1. GaN (P63mc) at a doping level of 1.2×10²¹ cm⁻³ (2.78% substitution of N by P), neutral dopants in a periodic supercell, undoped r2SCAN lattice parameters, without SOC: r2SCAN (remark: not checked against measurements) shift of the valence band edge on doping (aligned at the host's cores) 0.324 eV, spectral weight kept by the valence band edge 52 %, share of the valence band edge on P 18 %, shift of the conduction band edge on doping (aligned at the host's cores) 0.080 eV, spectral weight kept by the conduction band edge 96 %, share of the conduction band edge on P 0.9 %
2. GaP (space group F-43m) doped with 3.9×10²⁰ cm⁻³ Ge occupying 1.56% of the P sublattice, neutral dopants in a periodic supercell, undoped r2SCAN lattice parameters, without SOC: TASK on r2SCAN geometries (remark: not checked against measurements) shift of the valence band edge on doping (aligned at the host's cores) 0.162 eV, spectral weight kept by the valence band edge 78 %, share of the valence band edge on Ge 9.4 %, shift of the conduction band edge on doping (aligned at the host's cores) 0.023 eV, spectral weight kept by the conduction band edge 99 %, share of the conduction band edge on Ge 0.2 %